Computed values

trigonal Sc₂Ge₂Te₅ in P3̄m1 / r2SCAN+rVV10 / enthalpy of formation: -0.76 eV atom⁻¹
trigonal TaNbN in P31m, neutral vacant tantalum site (Va_Ta), 27 atoms/cell / r²SCAN / density of electronic states g(E) within roughly 0.4 eV on either side of the Fermi level: 0.364 states/eV per atom
GaAl3PSb3 in Pm / r2SCAN+rVV10 (remark: doubtful: it includes the strain energy of another functional's geometry) / enthalpy of formation: -0.27 eV atom⁻¹
orthorhombic ZrNiGe₂(100) surface in Pmn2₁, 3.9 Å thick film / GGA-PBEsol / work function φ: 4.54 eV
monoclinic Pd₂SiGe(001) surface in P2₁, 21.4 Å thick film / GGA-PBE / calculated Eg: 0.00 eV
Si7C in R3, As substituting for C, 1 in 4 / r²SCAN / density of electronic states g(E) within roughly 0.4 eV on either side of the Fermi level: 0.167 states/eV per atom
Ac (actinium), thin (110)-oriented layer, approx. thickness 10 Å, Pb instead of the outermost Ac / r²SCAN / work function φ: 4.26 eV
CV₂, thin (101̄0)-oriented layer, approx. thickness 10 Å, Nb instead of the outermost V / GGA-PBEsol / density of electronic states g(E) within roughly 0.2 eV on either side of the Fermi level: 0.745 states/eV per atom / spin polarization ratio near the Fermi energy: -2.53 % / largest single-site spin moment (m_max): 0.031 μB
ferroelectric LiNbO3 in R3c, (11-20) surface, 5.1 Å film / GGA-PBEsol / ionization energy: 6.37 eV
rhombohedral MoIr in R3̄m, neutral interstitial carbon (Cᵢ), 32 atoms/cell / GGA-PBE / density of electronic states g(E) within roughly 0.4 eV on either side of the Fermi level: 0.822 states/eV per atom
double perovskite barium magnesium tungstate in Fm3̄m, magnesium-site copper (Cu_Mg), 1-in-4 replacement / r²SCAN / calculated largest gap near EF: 1.656 eV / calculated E_gap (HOMO-LUMO): 0.000 eV
InSbSe₃, two-dimensional (2D) nanosheet / GGA-PBE / cell length a: 4.052 Å / vertical distance between the top and bottom atoms: 6.604 Å
Ti2CN in P4/mmm, (110) surface, 8.5 Å film / GGA-PBE / calculated Eg: 0.00 eV
yuanjiangite (AuSn), (101̄0) surface plane, 15.3 Å thick film / GGA-PBE / surface energy: 0.52 J/m²
ZnS in P42/mnm, (001) surface, 15.2 Å film / r²SCAN / surface energy: 0.58 J/m²
KAgTe in P4/nmm, (100) surface, 9.4 Å film / r2SCAN+D4 / E_vac − E_CBM: 2.28 eV